First-principles data

Compound; System; Functional; Remark; C_Q(²H) [MHz]; Quadrupole asymmetry parameter η
amorphous Ga-Zn oxide (Ga:Zn = 5:1); "H atom (neighbours Ga at 1.53 Å (which has 4 O); nearest O at 2.48 and 2.79 Å) at an O vacancy holding two H (charge 0; as two H on metals; the missing O was bonded to 3 Ga; nearest metals Ga at 1.9 Å, Ga at 2.1 Å, Ga at 2.6 Å, Ga at 3.0 Å and Ga at 3.4 Å)"; HSE06 on r²SCAN geometries; "such values missed their lab check, which had only other elements; a learned potential made the glass"; 0.081; 0.02